DFT results

We ran HSE06 on C substituting for Si, plus added H, near the SiO₂/4H-SiC(112̄0) interface (2.3 Å into the 4H-SiC from interface 1) (remark: one site in one model; this method missed its lab check) and found that its transition level above valence band of 4H-SiC (0/-1) is 2.70 eV.